Computed values

(10$\bar{1}$0)-oriented hexagonal Ir$_3$Mo surface in P6$_3$/mmc, slab thickness = 14.2 Å; DFT (r2SCAN); surface formation energy: 3.06 J m⁻²
MgLa2Zn in P4/mmm; r2SCAN+D3(BJ)-ATM; average DOS within approximately ±0.4 eV of the Fermi level: 0.881 states/eV per atom
monoclinic Zr$_2$MnIn$_2$Se$_6$ in C2/m; SevenNet-0 (machine-learned potential) (remark: without LO-TO splitting); highest optical phonon frequency at Γ: 196 cm⁻¹
tetragonal Mo$_2$Nb in I4/mmm; DFT (LDA) (remark: doubtful: it includes the strain energy of another functional's geometry); formation energy from the elements: -0.09 eV per atom
Ga2Al2TeSe3 in P3m1, neutral Se vacancy (site 2 of 6), 48-atom cell, from the pure elements; vdW-DF2 (remark: doubtful: it includes the strain energy of another functional's geometry); ΔE$_f$: 2.13 eV
monoclinic Nb$_2$FeO$_6$ in C2/m; hybrid DFT (HSE06); maximum local spin moment: 3.705 μB [experimental value: Nb2FeO6 (Pbcn): ordered moment 3.87 μB (for Fe, 4.2 K)]
monoclinic SnBa$_2$Te$_3$ in C2/c; DFT-PBEsol (remark: doubtful); hole effective mass (harmonic mean over directions): 0.969 m_e
monoclinic CoAgF$_4$ in P2/m; DFT (r2SCAN); theoretical largest gap near E$_F$: 0.538 eV; theoretical occupied-unoccupied gap: 0.395 eV
Cd2SnO4 in Pbam, Ru substituting for Cd, 1 in 8; DD-r2SCANH (remark: doubtful: the k-mesh, or the interpolation on it, may be too coarse); theoretical largest gap near E$_F$: 1.011 eV; theoretical occupied-unoccupied gap: 0.000 eV; net spin magnetization integrated over the cell: 0.500 μB; maximum local spin moment: 0.376 μB
BaZnSn2 in Cmcm; DFT (r2SCAN); average DOS within approximately ±0.2 eV of the Fermi level: 0.273 states/eV per atom
trigonal Ni$_2$YCaAs$_2$ in P$\bar{3}$m1, neutral V$_{\mathrm{As}}$ center, supercell of 24 atoms; WC; average DOS within approximately ±0.4 eV of the Fermi level: 0.615 states/eV per atom
Pb2Sn2SeTe3 in P1, Cl substituting for Se, 1 in 4; hybrid DFT (HSE06); theoretical largest gap near E$_F$: 0.492 eV; theoretical occupied-unoccupied gap: 0.000 eV
Ta2Ru3Al in P4/mmm; DFT (r2SCAN); formation energy from the elements: -0.61 eV per atom
rhombohedral Zn$_2$Ir$_3$ in R$\bar{3}$m; PET-OMAD-S (machine-learned potential); B$_0$: 249 GPa
orthorhombic Cu$_2$Y$_2$Mg$_3$ in Cmmm; DFT-PBEsol; formation energy from the elements: -0.17 eV per atom
tetragonal NbMnO$_4$ in I$\bar{4}$m2; PET-OMat-S (machine-learned potential) (remark: doubtful: it relaxed to a cell whose proportions differ from the given one's by over 8%); isotropic shear modulus μ (Hill approximation): 46.35 GPa; Young's modulus (Voigt–Reuss–Hill average): 126.3 GPa; single-crystal elastic constant C11: 311.0 GPa; single-crystal elastic constant C12: 114.0 GPa; single-crystal elastic constant C13: 106.5 GPa; single-crystal elastic constant C33: 169.1 GPa
PbO in P63mc, sheet, 2 layers; TASK (remark: doubtful); ionization potential: 4.33 eV
(010)-oriented monoclinic Zn$_2$Fr$_2$Te$_3$ surface in C2/m, slab thickness = 11.2 Å; DFT-PBEsol (remark: doubtful: the cell's symmetry or starting geometry may have kept it from a lower structure); surface formation energy: 0.17 J m⁻²
trigonal Ga$_2$Ni$_3$Mn in P$\bar{3}$m1; hybrid DFT (HSE06); theoretical band gap: 0.00 eV
trigonal AuMg$_3$ in P31m, Ag$_{\mathrm{Au}}$ center, substituted fraction x = 1/18; DFT-PBEsol; substitution energy: 1.10 eV
cubic InNaFr$_2$Br$_6$ in Fm$\bar{3}$m, neutral Fr$_{\mathrm{i}}$ center, 30-atom supercell, elemental reference states; PET-MAD-S 1.6 (machine-learned potential); ΔE$_f$: 1.41 eV
(010)-oriented orthorhombic Pt$_3$Fe$_2$ surface in Fdd2, slab thickness = 12.9 Å; BLYP (remark: doubtful: the cells may differ in a second way, such as a distortion that only some of them made, so their differences needn't come from the stated change); work function Φ: 4.03 eV
MnFe3Ni2 in C2/m, (001) surface, 10.4 Å film; MACE-MPA-0 (machine-learned potential); surface formation energy: 2.56 J m⁻²
(10$\bar{1}$0)-oriented rhombohedral HfMgN$_2$ surface in R$\bar{3}$m, slab thickness = 3.7 Å; MACE-MPA-0+D3(BJ) (machine-learned potential); surface formation energy: 2.56 J m⁻²